amorphous SiO2 with 4.1 Si-CH3 per nm², band of the antisymmetric C-H stretch of CH3 bonded to Si (11 modes per cell), 1.5 nm² cell; r2SCAN+rVV10 (remark: such values missed their lab check in r2SCAN+rVV10; one small patch, and a learned potential made the glass); harmonic wavenumber (intensity-weighted mean): 3134 cm-1; anharmonic wavenumber (Morse estimate): 3009 cm-1; harmonic wavenumber with D in place of H: 2317 cm-1
Si(111) terminated with one H per outermost Si atom, etch step (*Si)GeF3 + F2(g) → *SiF + GeF4(g) (F2 breaking the last Ge-Si back bond), simulation cell with a 1.15 nm² cross-section parallel to the surface; HSE06-D3(BJ)//r2SCAN+rVV10 (remark: not checked against measurements); reaction energy (from the separated reactants to the separated products): -6.12 eV
amorphous In-Ga oxide (In:Ga = 3:1), Ga atom (bonded to 4 O; to 5 O without the defect; 2.44 Å from the defect) at an O vacancy holding one H (charge +1; as H on metal; the missing O was bonded to 1 In and 2 Ga; nearest metals Ga at 1.7 Å, In at 2.2 Å, Ga at 2.4 Å, Ga at 2.7 Å and Ga at 3.5 Å); DFT (r2SCAN) (remark: not checked against measurements; a learned potential made the glass; without the cell's charged background, about 0.2 eV higher per unit of positive charge; with the core hole its sign may differ); initial-state Ga 1s binding-energy shift (relative to its element's mean in the defect-free film): 0.30 eV; initial-state Ga 1s binding-energy shift (relative to the same atom without the defect): 0.33 eV
NiSi2 (Fm-3m, cubic), freestanding 1.26 nm thick membrane with (100) surface orientation, made, 9 atomic layers thick, Si-terminated top and bottom, current in the [001] direction at 300 K; DFT (r2SCAN) (remark: not checked against measurements); ballistic conductance per width: 11.8 G₀/nm; ballistic conductance per cross-sectional area: 0.726 ×10¹⁵ S/m²; ratio to the bulk's ballistic conductance per area: 1.39; ratio to the bulk's conductivity (at the same constant relaxation time): 1.45
the gas-phase dissociation ZnMe(NSi2H6)⁺ → Zn(NSi2H6)⁺ + CH3; ωB97M-V//ωB97X-D3(BJ) (remark: not checked against measurements); dissociation energy at 0 K: 2.71 eV
non-crystalline Ga-Zn oxide of metal composition Ga:Zn = 2:1, O atom (bonded to 2 Ga and 1 Zn; 3.53 Å from the defect) at an O vacancy holding two H (charge +2; as one H on metal and a hydroxyl; the missing O was bonded to 3 Ga; nearest metals Ga at 1.6 Å, Ga at 2.0 Å, Ga at 2.7 Å, Ga at 3.4 Å and Ga at 3.4 Å); LAK on r2SCAN geometries (remark: such values missed their lab check; a learned potential made the glass; includes a lasting rearrangement of the glass); quadrupole coupling C_Q of ¹⁷O: 4.35 MHz
CH3CCHC(ads) on Ru(10-15); rev-vdW-DF2 (remark: this method missed its lab check); formation energy (against CH4(g) and H2(g)): 2.46 eV
bimolecular gas-phase insertion step SiF2 + NbF5 → Nb(SiF3)F4; r2SCAN-D4//ωB97X-D3(BJ) (remark: the same calculation in ωB97M-V missed its lab check on transition metals' reaction enthalpies); reaction enthalpy at 298 K: -121.3 kJ/mol
clean NiAl (110) facet, reaction RuCp2 → Ru(C5H5)* + C5H5* (RuCp2 = bis(cyclopentadienyl)ruthenium), cell footprint 0.92 nm²; r2SCAN+rVV10 (remark: not checked against measurements; other bonds change too); reaction energy (from the separated reactants to the adsorbed products, with the surface annealed): -0.86 eV
Al5Mo (R-3c, rhombohedral), hop of a host Al atom into an adjacent Al vacancy, Al(12c) → Al(18e), jump distance 2.76 Å, fractional jump vector (0.32, 0.33, -0.09); DFT (PBEsol) (remark: not checked against measurements); energy barrier: 0.87 eV; energy barrier of the reverse jump: 0.66 eV
KIn4 (I4/mmm, tetragonal), after r2SCAN structural relaxation; r2SCAN + Boltzmann transport with a constant relaxation time (remark: this method missed its lab check on Hall coefficients for a constant mean free path; the mean Hall coefficient's sign depends on the scattering that is assumed; so anisotropic that a polycrystal's value can lie far from the mean); ordinary weak-field Hall coefficient at 295 K (negative if electron-like) (field along a): -1.68 ×10⁻¹⁰ m³/C; ordinary weak-field Hall coefficient at 295 K (negative if electron-like) (field along c): 1.47 ×10⁻¹⁰ m³/C; ordinary weak-field Hall coefficient at 295 K (negative if electron-like) (averaged over directions): -0.633 ×10⁻¹⁰ m³/C
shorted FeCAP made of (001)-oriented Pca21 Hf0.5Zr0.5O2 and (111)-oriented, titanium-terminated TiN electrodes, 8 cation planes thick, ordered alloy, rock-salt TiN strained to fit the film, abrupt single-domain model, polarization counted from cubic fluorite, with 1 O removed for each outermost cation at its top interface, polarized toward the top interface; RPBE on r2SCAN+rVV10 geometries (remark: not checked against measurements; a band edge is near the Fermi level in r2SCAN+rVV10, so carriers may spill into the film); out-of-plane electric field in the film (negative if it opposes the polarization): -3.3 MV/cm